First-principles data

gaseous Ir(C5Me5)⁻, quartet, anion of: (pentamethylcyclopentadienyl)iridium; B2GP-PLYP-D3(BJ)//ωB97X-D3(BJ); electronic energy of the doublet relative to the quartet 0.65 eV
gaseous TiClBr⁻, quartet, anion of: bromochlorotitanium; r²SCAN-D4//ωB97X-D3(BJ) (remark: a ground state's spin is unsure; the ion may have a lower form); electronic energy of the doublet relative to the quartet 0.22 eV
gaseous VO(OH)⁻, quartet, anion of: hydroxooxovanadium; ωB97M-V//ωB97X-D3(BJ) (remark: the doublet is spin-contaminated, so the true gap may differ much); electronic energy of the doublet relative to the quartet 0.33 eV
gaseous RuFCl⁺, quartet, cation of: chlorofluororuthenium; B2GP-PLYP-D3(BJ)//ωB97X-D3(BJ) (remark: the doublet is spin-contaminated, so the true gap may differ much); electronic energy of the doublet relative to the quartet 0.53 eV
gaseous Nb(SH)2, name: bis(sulfanyl)niobium; r²SCAN-D4//ωB97X-D3(BJ) (remark: the doublet is spin-contaminated, so the true gap may differ much); electronic energy of the doublet relative to the quartet 0.38 eV
gaseous MoCl2(CO)⁻, quartet, anion of: carbonyldichloromolybdenum; PBE0-D3(BJ)//ωB97X-D3(BJ); electronic energy of the doublet relative to the quartet 0.24 eV
gaseous Mo(EtCp)2⁺, quartet, cation of: bis(ethylcyclopentadienyl)molybdenum; ωB97M-V//ωB97X-D3(BJ); electronic energy of the doublet relative to the quartet 0.29 eV
gaseous Nb(NH2)2, name: diamidoniobium; B2GP-PLYP-D3(BJ)//ωB97X-D3(BJ) (remark: the doublet is spin-contaminated, so the true gap may differ much); electronic energy of the doublet relative to the quartet 0.34 eV